DFT results

[CCSD(T)//ωB97X-D3(BJ)] the gas-phase dissociative electron attachment e⁻ + TaOBr2 → TaOBr + Br⁻ (remark: not checked against measurements; a ground state's spin is unsure): thermochemical reaction threshold ΔE(0 K) = 1.33 eV
[harmonic transition-state theory on r2SCAN+rVV10//rev-vdW-DF2] dissociation of adsorbed cyclo[CH(O)CH2CHCHCHCHCH2CH] into cyclo[C(O)CH2CHCHCHCHCH2CH]* and H* on Cu(111) (remark: the same calculation in rev-vdW-DF2 missed its lab check on barriers): log10 of the forward rate coefficient in s⁻¹ at 200 °C = 6.5, log10 of the forward rate coefficient in s⁻¹ at 300 °C = 7.9, log10 of the forward rate coefficient in s⁻¹ at 400 °C = 8.8, base-10 logarithm of the per-site reverse rate constant in s⁻¹ at 300 °C and unit coverages = 2.1
[r2SCAN-D4/SMD//B3LYP-D4] the aqueous cleavage of the Ge-H bond of GeH(GeH3)2-H (a cluster model of germanium) by HF, 2 further explicit waters, etchant at 1 mol/L, direct path with no adduct (remark: this method missed its lab check; the change with temperature is unreliable; ωB97M-V's barriers for Ge and SiGe are far above those from measured etch rates): decadic logarithm of the Eyring–Polanyi rate per bond in s⁻¹ at 80 °C with etchant at 1 mol dm⁻³ = -8.6
[LAK on r2SCAN geometries] amorphous In-Ga-Zn oxide (In:Ga:Zn = 4:2:3), In atom (bonded to 6 O; 2.90 Å from the defect) at an O vacancy holding two H (charge +2; as one H on metal and a hydroxyl; the missing O was bonded to 2 In and 2 Ga; nearest metals Ga at 1.8 Å, Ga at 2.2 Å, In at 2.4 Å, In at 2.5 Å and Zn at 3.5 Å) (remark: such values missed their lab check, which had only other elements; a learned potential made the glass; the sign means little, as η is near 1): nuclear quadrupole interaction constant C_Q(¹¹⁵In) = -180 MHz